Simulation summary

Compound & Space group & Method & Result \\
\hline
tetragonal Ag$_2$Cu & #123 & DFT-PBEsol & near-Fermi-level density of states (DOS, window half-width ≈ 0.2 eV) 0.282 states/eV per atom; ħω_p (directional average) 8.652 eV; in-plane Drude plasma frequency 8.671 eV; Drude ħω_p (c-axis component) 8.613 eV; product of resistivity and electron mean free path, averaged over directions 8.175 10⁻¹⁶ Ω m²; basal-plane ρλ 7.981 10⁻¹⁶ Ω m² \\
monoclinic Cr$_2$GaC & #12 & DFT-HSE06 & near-Fermi-level density of states (DOS, window half-width ≈ 0.2 eV) 0.179 states/eV per atom; degree of spin polarisation around E$_F$ 15.70 %; largest atomic spin magnetic moment 2.786 μ_B \\